Computed values

wurtzite GaN in P63mc, Au on Ga's site, charge -1, spin 1/2, about C3v symmetry, nucleus: N with 4 Ga at 1.96 Å, 3.2 Å from the atom with the most spin / DD-PBE0 on HSE06 geometries / a_iso(¹⁴N) 8.72 MHz / dipolar hyperfine coupling T of ¹⁴N (A∥ = A_iso + 2T) 0.76 MHz / quadrupolar coupling constant C_Q for nitrogen-14 0.11 MHz / site spin magnetisation (Voronoi-cell integration) 0.020 electrons